DFT results

| compound | symmetry | case | method | remark | quadrupole coupling eQVzz/h of ⁹¹Zr [MHz] |
|---|---|---|---|---|---|
| baddeleyite (ZrO2) | - | Ta–N complex (Ta_Zr–N_O), charge +1, spin 1/2, on the O site with 3 Zr at a mean 2.09 Å, about C1 symmetry, nucleus: Zr with 6 O at 2.06 to 2.25 Å and 1 N at 2.18 Å, 2.18 Å from the atom with the most spin | r²SCAN on HSE06 geometries | not checked against measurements; this charge is never the stable one | -24.5 |
| HfZrO4 | Pc | H–Sc complex (H_i–Sc_Hf), polar orthorhombic phase, Hf and Zr in alternate (001) planes, charge -1, spin 1/2, about C1 symmetry, nucleus: Zr with 7 O at 2.04 to 2.29 Å, 3.55 Å from the atom with the most spin | DD-PBE0 on HSE06 geometries | not checked against measurements; this charge is never the stable one | 20.7 |